Computed values

compound & system & theory & result \\
\hline
transition state of the gas-phase abstraction reaction between Al(CH₃)₃ and CF₃ to give Al(CH₂)(CH₃)₂ and CHF₃ & doublet path & ωB97X-D3(BJ) & r(C–H) for the bond being broken 1.28 angstrom; Mayer bond order of the scissile carbon–hydrogen bond 0.59; forming C–H bond length 1.44 angstrom; Mayer bond order of the forming C-H bond 0.41 \\
transition state of the gas-phase abstraction Ir(EtCp)(CO)2 + NH2 → Ir(cyclo[C(CHCH3)CHCHCHCH])(CO)2 + NH3 & doublet path & ωB97X-D3(BJ) & r(C–H) for the bond being broken 1.27 angstrom; Mayer bond order of the scissile carbon–hydrogen bond 0.59; forming N–H bond length 1.33 angstrom; Mayer bond order of the forming N-H bond 0.47 \\
gas-phase abstraction pathway from Zn(C₂H₅)₂ + O to Zn(C₂H₄)(C₂H₅) + OH & - & ωB97X-D3(BJ) & R_C–H (reacting bond in reactant 1) 1.10 angstrom; Mayer bond order of the reacting C-H bond in the first reactant 0.98; Hirshfeld atomic charge on zinc in reactant 1 0.48 e; Hirshfeld charge q(C) at the first reactant's reaction site -0.14 e \\
transition state of the gas-phase oxidative addition Mo(EtCp)2 + CH4 → MoH(EtCp)2(CH3) & singlet path & ωB97X-D3(BJ) & r(C–H) for the bond being broken 1.38 angstrom; Mayer bond order of the scissile carbon–hydrogen bond 0.41; forming Mo–C bond length 2.38 angstrom; Mayer bond order of the forming Mo-C bond 0.58; forming Mo–H bond length 1.72 angstrom; Mayer bond order of the forming Mo-H bond 0.50 \\
reactant complex of the gas-phase abstraction Cu(iPr-amd) + O → Cu(CH3CH(CH3)NC(CH3)NC(CH3)CH3) + OH & triplet; iPr-amd: N,N'-diisopropylacetamidinate & ωB97X-D3(BJ) & r(C–H) of the scissile bond 1.11 angstrom; Mayer bond order of the reaction's scissile C–H bond 0.91; O–H separation for the bond created by the reaction 5.40 angstrom; Mayer bond order of the O–H bond formed in the reaction 0.00 \\
the product complex of the gas-phase abstraction B(CH3)3 + NH2 → B(CH2)(CH3)2 + NH3 & doublet & ωB97X-D3(BJ) & r(C–H) of the scissile bond 2.82 angstrom; Mayer bond order of the reaction's scissile C–H bond 0.00; N–H separation for the bond created by the reaction 1.02 angstrom; Mayer bond order of the N–H bond formed in the reaction 0.96 \\
product-side complex on the gas-phase abstraction pathway from SiH₃N(CH₃)₂ + O to SiH₃N(CH₂)(CH₃) + OH & triplet & ωB97X-D3(BJ) & r(C–H) of the scissile bond 2.03 angstrom; Mayer bond order of the reaction's scissile C–H bond 0.16; O–H separation for the bond created by the reaction 1.00 angstrom; Mayer bond order of the O–H bond formed in the reaction 0.92 \\
transition state of the gas-phase abstraction reaction between Zn(CH₃)₂ and NH₂ to give Zn(CH₂)(CH₃) and NH₃ & doublet path & ωB97X-D3(BJ) & r(C–H) for the bond being broken 1.29 angstrom; Mayer bond order of the scissile carbon–hydrogen bond 0.58; forming N–H bond length 1.31 angstrom; Mayer bond order of the forming N-H bond 0.49 \\
transition state of the gas-phase abstraction Rh(MeCp)(chd) + NH2 → Rh(cyclo[C(CH2)CHCHCHCH])(chd) + NH3 & doublet path; chd: 1,3-cyclohexadiene & ωB97X-D3(BJ) & r(C–H) for the bond being broken 1.27 angstrom; Mayer bond order of the scissile carbon–hydrogen bond 0.63; forming N–H bond length 1.34 angstrom; Mayer bond order of the forming N-H bond 0.44 \\
reactant complex of the gas-phase abstraction Ru(acac)3 + OH → Ru(CH3C(O)CHC(CH2)O)(acac)2 + H2O & triplet; acac: acetylacetonate & ωB97X-D3(BJ) & r(C–H) of the scissile bond 1.10 angstrom; Mayer bond order of the reaction's scissile C–H bond 0.95; O–H separation for the bond created by the reaction 3.04 angstrom; Mayer bond order of the O–H bond formed in the reaction 0.00 \\